DFT results

AsIn3PSb in P-4m2, neutral V_P (site 1 of 2), 24-site supercell, all Δμ = 0 relative to the elemental phases; DFT-HSE06 (remark: doubtful: it includes the strain energy of another functional's geometry); defect formation enthalpy ΔH_f 2.1 eV
AlCu4 in I4/m, (100) face, 8.6 Å thick; DFT-HSE06; calculated bandgap energy 0.0 eV
ordered GeS0.375Se0.125Te0.5 in Cm, Sb_Ge (site 6 of 8), doped with 12.5% antimony; DFT-PBEsol; cell parameter a 17.68 Å; b-axis lattice constant 4.015 Å; c-axis length 12.85 Å; average nearest-neighbor distance at the 3-coordinate dopant site 2.719 Å; per-atom volume change ΔV/V_0 -0.004 %
AgCs2NbSe4 in Fddd, Sn_Nb, 1-in-4 replacement; DFT-HSE06 (remark: doubtful: it includes the strain energy of another functional's geometry); ΔE_sub 3.3 eV